Computed values

rev-vdW-DF2 predicts that Mo(PF₃)₆ on N-precovered Mo(110) (4.6 N/nm²) (slab area 1.75 × 10⁻¹⁴ cm² per cell) (remark: the search may have missed a lower arrangement of the layer) has a r_max(Mo–P), adsorbate-internal bonds of 2.38 Å and a r_max(F–P), adsorbate-internal bonds of 1.58 Å.